According to RPBE, AsH₃ adsorbed on a bare TiSi₂ (C54) (001) slab (adsorbed as the whole molecule, 0.64 per square nanometre) (remark: the thin slab distorts; the surface is metastable, as it has a lower form; at best metastable, as a reacted form is lower in r2SCAN+rVV10) has a shortest bond from adsorbate As to surface Ti of 2.76 angstrom.